DFT results

RhMo2V3 in P4/mmm, tetragonal was studied in DFT-r2SCAN, where its density of states at the Fermi level equals 0.71 per eV per atom.